DFT results

According to LAK on r2SCAN geometries, a Zn atom (bonded to 5 O at 1.92 to 2.26 Å) in low-density amorphous InGaZnO4 (5.24 g/cm³) (defect-free, quenched sample 2) (remark: such values missed their lab check; a learned potential made the glass) has a ⁶⁷Zn quadrupole coupling constant (C_Q) of -13.6 MHz.